First-principles data

We ran SCAN+rVV10 on the (101) surface of PtAu4Cu5 [P4/mmm] (11.0 Å film) and found that its work function is 5.05 eV. We ran DFT-r2SCAN on orthorhombic Sc₂PtPdGa₄(010) [Amm2] (6.3 Å film) and found that its work function is 4.40 eV. When Si_Al in monoclinic Ni₄Al [C2/m] (1 in 6) is calculated with DFT-HSE06, the density of states within about 0.4 eV of the Fermi level is 0.676 states/eV per atom. When monoclinic AgMnO₄ [P2₁/c] is calculated with GW (G0W0@PBE), the theoretical band gap is 1.67 eV. When neutral V_Pt (site 3 of 4) in tetragonal La₂MnPt₉ [P4/mmm] (24-atom cell, from the pure elements) is calculated with TM (remark: doubtful: it includes the strain energy of another functional's geometry), the defect formation energy is 1.37 eV. We ran DFT-HSE06 on Hf substituting for Mg in MgC2 [P42/mnm] (1 in 16) and found that its lattice constant a is 3.932 Å, its lattice constant c is 4.915 Å, its mean distance from the doped site to its 2 nearest neighbours is 2.239 Å and its change in volume per atom is -0.447 %. We ran HSE12s on tetragonal RbCuFCl₂(100) [I4/mcm] (10.9 Å film) and found that its work function is 6.53 eV. We ran PET-OMAD-S+D3(BJ) (machine-learned potential) on monoclinic Hf₃TiS₄Se₄ [Cm] and found that its volume is 20.7 Å³/atom. We ran DFT-r2SCAN on Nb_Ga in tetragonal Ga₂S₂Te [I4₁md] (1 in 16) and found that its net spin moment of the cell is 2 μB and its largest spin moment on one atom is 1.224 μB. When a sheet of Hf3VSe6Te2 [Pm] (1 layer) is calculated with HSE06+D3(BJ), the net moment is 0.13 μB/atom. We ran DFT-PBEsol on neutral V_Ag (5-fold site) in triclinic Ag₃As₂O₈ [P-1] (26-atom cell, from the pure elements) and found that its defect formation energy is 1.32 eV. When orthorhombic Ca₂Ti₂S₅O [Fmm2] is calculated with DFT-HSE06, the density is 3.158 g/cm³, the mean distance to the nearest neighbour is 2.316 Å, the lattice constant a is 8.302 Å, the lattice constant b is 9.714 Å, the lattice constant c is 9.184 Å and the mean distance from O to its 2 nearest neighbours is 1.910 Å.